DFT results

Crystal & Symmetry & Case & Functional & Remark & Surface energy [J/m2] \\
\hline
cesium thorium phosphide (CsTh$_{2}$P$_{3}$) & P$\bar{3}$m1 & (0001) face & r2SCAN meta-GGA & - & 0.4 \\
hafnium niobium carbide (HfNb$_{2}$C$_{3}$) & Immm & (103) face & r2SCAN meta-GGA & - & 1.7 \\
strontium germanide (Sr$_{2}$Ge) & P$\bar{6}$2m & (0001) face & r2SCAN meta-GGA & - & 0.6 \\
KBa$_{3}$Sr$_{2}$Mn$_{6}$O$_{18}$ & P6$_{3}$/mcm & (10$\bar{1}$1) face & r2SCAN meta-GGA & - & 1.0 \\
magnesium vanadium oxide (Mg$_{11}$V$_{10}$O$_{21}$) & Cm & (11$\bar{2}$) face & r2SCAN meta-GGA & may be polar & 2.0 \\
KPtGa4Ge2 & Pmm2 & (101) surface & r2SCAN+rVV10 & - & 0.8 \\
Ni2GaSn2 & P-3m1 & (0001) surface, no spin & r2SCAN meta-GGA & - & 0.1 \\
GdY17Ga6O36 & Cm & (010) surface & r2SCAN meta-GGA & - & 1.7 \\
magnesium indium telluride (MgInTe$_{2}$) & R$\bar{3}$m & (0001) face & r2SCAN+rVV10 & - & 0.1 \\
Ho-Sc-Ni compound Ho$_{2}$ScNi$_{2}$ & R$\bar{3}$ & (2$\bar{1}$$\bar{1}$6) face, no spin & r2SCAN meta-GGA & - & 1.3 \\
Li4ZnTeO6 & C2 & (131) surface & r2SCAN meta-GGA & - & 1.0 \\
L21 Co$_{2}$FeSi & - & (110) face & r2SCAN meta-GGA & - & 2.3 \\